Calculated properties

When Cr replacing Hf (Cr_Hf) in orthorhombic ordered Hf0.5Zr0.5O2 (No. 65) is calculated with HSE06 (remark: this method missed its lab check on levels), the emission width at 300 K (electron capture at charge 0) is 0.72 eV.
We ran PBEsol on the band of the O-H stretch of OH bonded to Si (2 modes per cell) at the reacting site before the step O-H* + Si(nPr)Cl3 → O-Si(nPr)Cl2* + HCl on (101)-oriented alpha-cristobalite SiO2 with 4.9 Q3 Si-OH surface sites per nm² (lateral cell size 1.6 nm²) and found that its mean length of the stretching bonds is 0.979 Å.
We ran PW6B95-D3(BJ)//ωB97X-D3(BJ) on the gas-phase reaction CoCp(CO)2 + Si(OH)(NH2)3 → Co(OSi(NH2)3)(CO)2 + CpH (second reactant: a molecular model of a silanol on nitride; surface modeled: silicon nitride) (remark: not checked against measurements; another of the model's groups binds in the highest saddle, which may lie too low; part of the path wasn't followed, so the barrier may be higher) and found that its activation enthalpy at 298 K (from separated reactants, singlet path) is 119.4 kJ/mol.
When an O atom (neighbours Ga at 1.84 Å (which has 3 O), Zn at 1.90 Å (4 O), In at 2.08 Å (5 O); 2.02 Å from the defect) at an O vacancy holding one H (charge +1; as H on metal; the missing O was bonded to 2 In and 2 Ga; nearest metals Ga at 1.8 Å, Ga at 2.1 Å, In at 2.5 Å, In at 2.5 Å and Zn at 3.2 Å) in a-In–Ga–Zn–O with cation ratio In:Ga:Zn = 4:2:3 is calculated with HSE06 ΔSCF on r2SCAN geometries (remark: not checked against measurements; a learned potential made the glass; without the cell's charged background, about 0.2 eV higher per unit of positive charge), the core-level O 1s binding-energy shift (relative to its element's mean in the defect-free film) is 0.33 eV.
When S on C's site in 4H-SiC (P63mc) (on the hexagonal site of C, net spin 1 μB at charge +1 and 0 μB at charge 0) is calculated with r2SCAN + one-dimensional multiphonon theory with HSE06 coupling (remark: near or past the s-wave limit, so it only shows fast capture; such values missed their lab check badly, and real capture can be far faster), the direct multiphonon capture cross-section at 300 K (electron capture at charge +1) is 3.5e-13 cm².
We ran HSE06+rVV10 on r2SCAN+rVV10 geometries on lone manganese adatom on suspended monolayer 1H-WSe2 with one W vacancy and its entire first Se coordination shell of six atoms also vacant (remark: the same calculation in r2SCAN+rVV10 missed its lab check; the empty opening is metastable) and found that its binding energy (at its deepest site, against the free atom, positive if bound) is 5.01 eV and its energy relative to an adatom on the pristine sheet (at its deepest site) is -4.74 eV.
When a C atom (bonded to 3 H and C; one of 2 alike) of intact adsorbed acetylacetone (enol) on a-HfO2 functionalized with OH at 6.7 groups/nm² (at a coverage of 0.84/nm²) is calculated with r2SCAN+rVV10 (remark: one small patch, and a learned potential made the glass), the shortest bond length C-H is 1.09 Å, the longest bond length C-H is 1.10 Å, the bond length C-C is 1.49 Å and the height above the adsorbate-free surface's top heavy atom is -0.4 Å.
When an added C atom (bonded to 3 Ti at 2.09 to 2.17 Å and 2 Zr at 2.17 to 2.82 Å; 1.4 Å outside the electrode's outer plane that the polarization points away from) at C on O's site (1.4 Å outside the electrode's outer plane that the polarization points away from) in a stack of TiN(111)/Hf0.5Zr0.5O2 (orthorhombic)/TiN(111) + 5.6 O/nm² is calculated with PBEsol ΔSCF on r2SCAN geometries (remark: atoms' shifts narrowly missed their lab check; one small model of the interface; the oxide has a head-to-head domain wall; the oxide's binding energies are probably too high), the core-level C 1s binding energy (from the Fermi level, calibrated to one measured line) is 282.45 eV.
When interstitial O at the (110) twin boundary in MnP-type NiSi (1.47 solute atoms per nm²) is calculated with r2SCAN + Landauer transport (remark: this method missed its lab check on pure metals' clean boundaries; may not be converged), the specific resistance added to the clean boundary's is 0.53 fΩ m², the specific resistance is 1.70 fΩ m², the mean electron reflection probability is 50.8 % and the Landauer conductance per area is 0.2983 ×10¹⁵ S/m².
When CH3CH2SH on clean Pd(111) (not dissociated, surface concentration 0.95E14 cm-2) is calculated with r2SCAN+rVV10 (remark: this method missed its lab check), the adsorption energy (negative if bound) is -1.57 eV.
When the reaction TiCl4(g) + 5/2 SiH4(g) → TiSi2(s) + 1/2 SiCl2(g) + 7/2 H2(g) + 3 HCl(g) is calculated with r2SCAN+rVV10//rev-vdW-DF2 (remark: this method missed its lab check, putting depositions too far uphill), the electronic reaction energy is 3.05 eV, the reaction free energy with each gas at 1 bar (200 °C) is 1.00 eV, the reaction free energy with each gas at 1 bar (300 °C) is 0.60 eV and the reaction free energy with each gas at 1 bar (400 °C) is 0.19 eV.
We ran r2SCAN on r2SCAN+rVV10 geometries on 2H-WSe2 (P63/mmc) with As on 1% of the Se sites (3.2×10²⁰ cm⁻³) (bulk layered crystal, periodic array of neutral dopants, at the undoped r2SCAN+rVV10 lattice, no spin-orbit coupling) (remark: the same calculation in HSE06 missed its lab check; the sampled k-points may miss some valleys) and found that its optical effective mass of the holes is 0.901 m_e and its unscreened plasma energy is 0.702 eV.
When an O atom (neighbours In at 2.09 Å (which has 5 O), In at 2.16 Å (6 O), In at 2.19 Å (6 O); 3.59 Å from the defect) at an O vacancy (charge +2; the missing O was bonded to 2 In and 1 Ga; nearest metals Ga at 2.4 Å, In at 2.6 Å, Ga at 3.2 Å, In at 3.3 Å and Zn at 3.4 Å) in a-In–Ga–Zn–O with cation ratio In:Ga:Zn = 3:1:2 (smeared by 1 eV, energy axis anchored to the peak position measured for ZnO) is calculated with r2SCAN with a full core hole (remark: such values missed their lab check; a learned potential made the glass), the onset of the O K-edge absorption (where the cross-section reaches 0.25 Mb) is 531.04 eV, the centroid of the O K-edge absorption (over 528 to 548 eV) is 537.82 eV, the peak energy of the O K-edge absorption (1st of 2 peaks) is 533.3 eV and the peak energy of the O K-edge absorption (2nd of 2 peaks) is 538.5 eV.
We ran r2SCAN with HSE06 band edges on K replacing Ge (K_Ge) in zinc-blende Ge0.5Si0.5 (No. 216) (remark: a further charge may be stable) and found that its highest stable charge is 0.00 e and its lowest stable charge is -1 e.
When gaseous MoCp⁻ (septet, anion of: (cyclopentadienyl)molybdenum) is calculated with ωB97X-D3(BJ), the Mo-C distance (center to ligand) is 2.558 Å.
When the aqueous-phase hydrolysis of the Si-O linkage by water in the Si(OSiH3)(OH)F-OSiH3 cluster representing SiO2 (extra explicit H2O: 3, medium: pure water, mechanism: associative) is calculated with r2SCAN-D4/SMD//B3LYP-D4 (remark: this method missed its lab check), the Gibbs energy of the reactant complex relative to the separated reactants (25 °C) is 6.2 kJ/mol, the Gibbs energy of the first transition state relative to the separated reactants (Si-O forms, 25 °C) is 34.9 kJ/mol, the Gibbs energy of the first intermediate relative to the separated reactants (adduct, 25 °C) is 26.2 kJ/mol, the Gibbs energy of the second transition state relative to the separated reactants (3 H transfers, 25 °C) is 44.3 kJ/mol, the Gibbs energy of the second intermediate relative to the separated reactants (adduct, 25 °C) is 39.0 kJ/mol and the Gibbs energy of the third transition state relative to the separated reactants (Si-O breaks, 25 °C) is 49.3 kJ/mol.
We ran r2SCAN+rVV10 on an adsorbed silver cluster of 5 atoms on clean α-Al2O3(0001) (lowest-energy flat-lying configuration) (remark: the flat form isn't level) and found that its shortest Ag-Ag distance within the cluster is 2.70 Å, its shortest distance to a surface O atom is 2.40 Å, its net Bader charge on the cluster is 0.06 e, its net Hirshfeld spin moment on the cluster is 0.5 μB and its adhesion energy against the free cluster frozen in this shape (positive if bound) is 3.64 eV.
When BH3 on Si(100)-(2×1) where every dimer carries one OH on one atom and one H on the other, the OH always on the same side of the row (not dissociated, surface concentration 0.85E14 cm-2) is calculated with RPBE-D3//r2SCAN+rVV10 (remark: not checked against measurements; counts from the monomer, though the vapour can be largely dimers), the adsorption energy (negative if bound) is -1.01 eV.
When near-interface regular oxygen atom, a-HfO2 on a-In3GaZn2O8 (0.4 Å into the amorphous HfO2 from interface 1, total charge +1, reaction: O-H → H on another O, sought towards the channel's middle) is calculated with r2SCAN (remark: one path at one site in one model; the start is hardly a minimum; not checked against measurements), the forward barrier is 0.01 eV and the reaction energy (final less initial state) is -0.34 eV.
When the gas-phase reaction MoOBr → MoBr + O is calculated with CCSD(T)//PBE0-D3(BJ) (remark: not checked against measurements), the reaction enthalpy at 298 K is 606.7 kJ/mol.
When gaseous HfHF (name: fluorohydridohafnium) is calculated with ωB97M-V without VV10//ωB97X-D3(BJ) (remark: not checked against measurements; spin-contaminated), the mean static electronic polarizability is 10.6 Å³.
When an adlayer of atomic Si on Si/Ti-terminated Ti5Si3(0001) (1.44 nm² cell) is calculated with RPBE//rev-vdW-DF2 (remark: not checked against measurements; lies above a mixture of thinner and denser layers in rev-vdW-DF2; its magnetic state may differ from rev-vdW-DF2's; the program warned about an electronic state), the mean formation energy per adsorbate (8.3 per nm², against SiH4(g) and H2(g)) is -0.06 eV, the mean formation energy per adsorbate (10.4 per nm², against SiH4(g) and H2(g)) is -0.05 eV and the mean formation energy per adsorbate (12.5 per nm², against SiH4(g) and H2(g)) is -0.03 eV.
When the aqueous conversion of [NiCl2(OH)(H2O)3]⁻ (octahedral, triplet) to [NiCl2(OH)(H2O)]⁻ (tetrahedral, triplet) (balanced by liquid water) is calculated with ωB97M-V/SMD//B3LYP-D4 with no outer waters (remark: not checked against measurements), the standard Gibbs energy change at 25 °C is 0.4 kJ/mol.
We ran ωB97X-D3(BJ) on the product complex of the gas-phase silylation IrCp(CO)2 + SiH4 → Ir(SiH3)(CO)2 + CpH (in the singlet electronic state) and found that its H-C distance (bond that the reaction forms) is 1.10 Å and its H-C Mayer bond order (bond that the reaction forms) is 0.96.
We ran transition-state theory on r2SCAN+rVV10 on one Ar atom in SiBCN (amorphous, 8 at% H, model formula Si28B24N54C8H10) (at the diffusion bottleneck of one supercell, ring containing 8 Si, 3 B and 11 N, centred 1.98 Å from the nearest atom of the undistorted network, closest approach Ar···H 2.27 Å) (remark: not checked against measurements; the glass is a bond-switching model; uncertain by an order of magnitude or more; a real film may be far more permeable) and found that its log10 of the permeability in mol/(m s Pa) (that cell's, dilute gas, 200 °C) is -30.6 and its log10 of the permeability in mol/(m s Pa) (that cell's, dilute gas, 400 °C) is -25.7.
We ran HSE06 on monoclinic (P21/c) Hf0.5Zr0.5O2 with Be on 3.12% of the cation sites and compensating vacancies on 1.56% of the O sites (stress-free, one quasi-random Zr16Hf15BeO63 cell) and found that its mean static permittivity (at fixed strain) is 17.8, its lowest principal static permittivity (at fixed strain) is 15.1, its middle principal static permittivity (at fixed strain) is 18.6 and its highest principal static permittivity (at fixed strain) is 19.7.
When the reaction Ir(acac)(CO)2* → Ir(CO)2* + acac* on Ir(111) precovered with 2.5 acac per nm² (1.61 nm² cell, acac: acetylacetonate) is calculated with rev-vdW-DF2 (remark: DFT didn't follow the whole path), the Ir-O distance in the transition state (breaking bond) is 2.12 Å, the magnitude of the transition state's imaginary frequency (rigid slab) is 76 cm-1, the net Bader charge on the adsorbate in the transition state is -0.88 e and the zero-point correction to the forward barrier is -0.05 eV.
When BCl3(ads) → BCl2(ads) + Cl(ads) on the Rh(211) surface is calculated with rev-vdW-DF2 (remark: this method missed its lab check), the activation barrier from the adsorbed reactant is 0.06 eV and the energy of the transition state relative to the gas-phase reactant is -1.73 eV.
We ran r2SCAN with semicore states on the 96 O atoms in a-InZnO (In:Zn = 2:1) (defect-free, melt-quenched sample 1) (remark: such values missed their lab check; a learned potential made the glass) and found that its mean size of the quadrupole coupling C_Q of ¹⁷O (over all) is 2.72 MHz, its mean size of the quadrupole coupling C_Q of ¹⁷O (over the 24 bonded to 3 metals) is 4.32 MHz, its mean size of the quadrupole coupling C_Q of ¹⁷O (over the 67 bonded to 4 metals) is 2.22 MHz and its mean size of the quadrupole coupling C_Q of ¹⁷O (over the 5 bonded to 5 metals) is 1.57 MHz.
We ran r2SCAN-D4//ωB97X-D3(BJ) on the gas-phase dissociation SiCl2(SMe) → SiCl(SMe) + Cl (remark: not checked against measurements) and found that its bond dissociation energy at 0 K is 3.09 eV.
When the surface reaction Al(CH3CH(CH2)CH3)F2(ads) → Al(CH3CH(CH2)CH3)F(ads) + F(ads) on RhAl(110) with Al/Rh termination is calculated with optB88-vdW//rev-vdW-DF2 (remark: this method puts whole depositions too far uphill), the reaction energy (each species adsorbed separately) is 0.66 eV.
When a Si vacancy (V_Si) in hafnon (hafnium orthosilicate) (M_tot = 1 μ_B at q = -1, M_tot = 2 μ_B at q = -2, metastable state at q = -2) is calculated with HSE06 + one-dimensional multiphonon theory (remark: one charge is never the lowest (negative U); a lower electronic state was found; the repulsion is overstated; such values missed their lab check badly, and real capture can be far faster), the direct multiphonon capture cross-section at 300 K (electron capture at charge -1) is 5.3e-19 cm², the direct multiphonon capture cross-section at 150 K (electron capture at charge -1) is 3.3e-20 cm², the direct multiphonon capture cross-section at 450 K (electron capture at charge -1) is 1.8e-18 cm², the direct multiphonon capture coefficient at 300 K (electron capture at charge -1) is 2.5e-12 cm³/s and the activation energy of the capture cross-section near 300 K (electron capture at charge -1) is 0.09 eV.